[r²SCAN] As4 Hg1 Mg1 Si2 (#40) (remark: doubtful: it includes the strain energy of another functional's geometry): relative energy E_rel (reference: I-4 ordering) = 90.12 meV atom⁻¹
[AM05] Ag1 Bi1 Na2 S4 (#3) (remark: doubtful: it includes the strain energy of another functional's geometry): relative energy E_rel (reference: I-4 ordering) = -102.5 meV atom⁻¹
[HSE12s] Cu2 Ge1 Te4 Zn1 (#39) (remark: doubtful: it includes the strain energy of another functional's geometry): relative energy E_rel (reference: I-4 ordering) = 68.44 meV atom⁻¹
[r²SCAN] Ag4 Br1 Cl2 I1 (#39): relative energy E_rel (reference: I-4 ordering) = 0.452 meV atom⁻¹